Simulation summary

r²SCAN gives CsRbLi4F6 [Cmmm] an E_f of -3.0 eV/atom.